DFT results

| Compound | Case | Theory | Remark | Result |
|---|---|---|---|---|
| one H2 molecule on free-standing monolayer h-BN with a ten-atom hole (two fused rings) whose 8 rim atoms each carry one H | the relaxed defect's two sides differ, and one is called the upper | r²SCAN+rVV10 | r2SCAN+rVV10 missed its lab check on the few such cases measured | energy relative to the free gas (at the transition state for passing through) 0.056 eV; adsorption energy (in its physisorption well on the upper side, negative if bound) -0.057 eV; barrier to pass through the sheet from its physisorption well on the upper side 0.112 eV |
| one CO2 molecule on a suspended pristine bilayer of hexagonal SiO2 | - | rev-vdW-DF2 on r²SCAN+rVV10 geometries | r2SCAN+rVV10 missed its lab check on the few such cases measured; partly strain, at r2SCAN+rVV10's lattice constant | energy relative to the free gas (at the transition state for passing through) 0.74 eV; barrier to pass through the sheet from its physisorption well 0.89 eV; barrier from its well within the opening to the highest point of its way through 0.54 eV |
| one H2O molecule on free-standing monolayer 1H-WS2 with two S vacancies, one in each face and as close as they can be | - | rev-vdW-DF2 on r²SCAN+rVV10 geometries | r2SCAN+rVV10 missed its lab check on the few such cases measured; one such state, which may not be the lowest | energy relative to the free gas (dissociated and chemisorbed) -1.18 eV |
| single NH3 molecule on freestanding graphene with a pore formed by removing one six-carbon ring and substituting N for the 6 edge atoms | - | HSE06-D3(BJ) on r²SCAN+rVV10 geometries | r2SCAN+rVV10 missed its lab check on the few such cases measured; one such state, which may not be the lowest | energy relative to the free gas (dissociated and chemisorbed) 0.045 eV |
| one Kr atom on free-standing monolayer h-BN with a ten-atom hole (two fused rings) whose 8 rim atoms each carry one H | the relaxed defect's two sides differ, and one is called the upper | r²SCAN+rVV10 | r2SCAN+rVV10 missed its lab check on the few such cases measured | energy relative to the free gas (at the transition state for passing through) 0.37 eV; adsorption energy (in its physisorption well on the upper side, negative if bound) -0.125 eV; adsorption energy (in its physisorption well on the way out below, negative if bound) -0.123 eV; barrier to pass through the sheet from its physisorption well on the upper side 0.49 eV |
| one Ar atom on free-standing graphene with a divacancy whose 4 rim atoms are replaced by N | - | HSE06-D3(BJ) on r²SCAN+rVV10 geometries | r2SCAN+rVV10 missed its lab check on the few such cases measured; partly strain, at r2SCAN+rVV10's lattice constant | energy relative to the free gas (at the transition state for passing through) 6.91 eV; barrier to pass through the sheet from its physisorption well 7.02 eV |
| one Ar atom on free-standing monolayer h-BN with a divacancy | - | RPBE-D3(0) on r²SCAN+rVV10 geometries | r2SCAN+rVV10 missed its lab check on the few such cases measured; bonds of the sheet break open; partly strain, at r2SCAN+rVV10's lattice constant | energy relative to the free gas (at the transition state for passing through) 3.43 eV; barrier to pass through the sheet from its physisorption well 3.50 eV |
| single Ne atom on a pristine freestanding 1H-MoS2 monolayer | - | rev-vdW-DF2 on r²SCAN+rVV10 geometries | r2SCAN+rVV10 missed its lab check on the few such cases measured; partly strain, at r2SCAN+rVV10's lattice constant | energy relative to the free gas (at the transition state for passing through) 8.06 eV; barrier to pass through the sheet from its physisorption well 8.10 eV; barrier from its well within the opening to the highest point of its way through 0.016 eV |